monoclinic Sn(SO4)2·2H2O (P21/c, monoclinic) / r2SCAN+rVV10 / electron effective mass 0.86 m_e
monoclinic Cu5(SeO3)4Cl2 (P21/c, monoclinic) / DFT-r2SCAN / electron effective mass 35.00 m_e